Computed values

## alpha-quartz O$_2$Si in P3$_2$21, As$_{\mathrm{Si}}$-S$_{\mathrm{O}}$ pair, charge -1, atom: S with 1 Si at 2.08 Å and 1 As at 2.28 Å, part of the defect
PBEsol ΔSCF on r2SCAN geometries results
remark: such values missed their lab check, which had only other elements
ΔE$_B$(S 2p) relative to S_O (q = 0): -1.47 eV